Computed values

Q: What does hybrid DFT (HSE06) give for Ga2S2Te [I41md, tetragonal] (uniaxially strained by +0.5% along [100]) (remark: doubtful: the cell may not be fully relaxed)?
A: The average volume per atom is 26.2 A^3/atom.

Q: What does SevenNet-l3i5 (machine-learned potential) give for Ir2PtCu [P4/mmm, tetragonal]?
A: The average volume per atom is 14.1 A^3/atom.

Q: What does DFT-PBEsol give for PdSi3 [Pmmn, orthorhombic]?
A: The average volume per atom is 14.7 A^3/atom.

Q: What does DFT-PBEsol give for AgAuIn4 [Pmma]?
A: The average volume per atom is 22.3 A^3/atom.